Simulation summary

When NaLi2AcP2 (P-3m1) (-0.8% uniaxial strain along [0001]) is calculated with DFT-HSE06, the calculated direct gap E_g,dir is 1.868 eV, the median energy of optical transitions is 4.856 eV, the ΔE vs. the undeformed cell is 0.353 meV atom⁻¹ and the uniaxial stress σ (positive in tension) is -0.762 GPa.
As measured, SnO2 (P42/mnm) has a band gap of 3.5 eV (n-type electrode). When rutile tin(IV) oxide (P42/mnm, tetragonal) (under +1.5% shear between [110] and [001]) is calculated with DFT-HSE06 (remark: doubtful: two programs disagree under PBEsol), the calculated direct gap E_g,dir is 2.900 eV.
We ran HSE06+D3(BJ) on Hf2 Pt1 S2 Se4 (Cm, monoclinic) ([001] axis strained by +2%, remaining dimensions unchanged) and found that its calculated direct gap E_g,dir is 1.726 eV.
When SnZrTi2O8 (P422) is calculated with DFT-HSE06, the calculated direct gap E_g,dir is 2.831 eV and the median energy of optical transitions is 8.020 eV.
We ran WC on ordered Ta0.25Nb0.75N (Cm, monoclinic) and found that its calculated direct gap E_g,dir is 0.602 eV.
When CaZnSiGeN4 (I-4) (+2% biaxial strain in the (001) plane) is calculated with DFT-HSE06, the calculated direct gap E_g,dir is 3.793 eV, the ΔE vs. the undeformed cell is 3.773 meV atom⁻¹ and the average of the two in-plane principal stresses (tension taken as positive) is 2.594 GPa.
When ordered Mg0.25Cd0.75S (P-4m2, tetragonal) is calculated with DFT-HSE06, the calculated direct gap E_g,dir is 2.555 eV.
When As4 Te5 (P21/m, monoclinic) (at a pressure of 0.5 GPa) is calculated with rev-vdW-DF2, the calculated direct gap E_g,dir is 0.525 eV.
When F8 Li2 Y1 Yb1 (I-4, tetragonal) is calculated with r²SCAN0 (remark: 4f levels left out), the calculated direct gap E_g,dir is 11.59 eV.
When Br1 Ir1 Se1 (Pmmn, orthorhombic) is calculated with HSE06+D3(BJ), the calculated direct gap E_g,dir is 0.741 eV.
When RbF (rocksalt, Fm-3m) is measured, the band gap is 10.5 eV (80 K, direct, Γ15(3/2)-Γ1 interband threshold, optical absorption). When RbF (rubidium fluoride) (R3m, rhombohedral) is calculated with DFT-r2SCAN, the calculated direct gap E_g,dir is 6.305 eV.
When ordered Mg0.2Zn0.8S0.2Se0.8 (R3m, rhombohedral) (-0.75% (10-10) biaxial strain) is calculated with DFT-HSE06, the calculated direct gap E_g,dir is 2.615 eV.
We ran DFT-HSE06 on Ge4SeTe3 (Cm) (+3.6% shear strain between [010] and [001]) and found that its calculated direct gap E_g,dir is 0.657 eV, its ΔE vs. the undeformed cell is 5.556 meV atom⁻¹ and its σ_shear is 1.812 GPa.
When As7 Bi1 S12 (Pm, monoclinic) is calculated with B3PW91, the calculated direct gap E_g,dir is 2.111 eV.
When C8H5BrN4 (P-1, triclinic) (at a pressure of 3 GPa) is calculated with rVV10, the calculated direct gap E_g,dir is 2.353 eV.
We ran DFT-r2SCAN on Ag1 I6 Na1 (P-1, triclinic) and found that its calculated direct gap E_g,dir is 0.486 eV.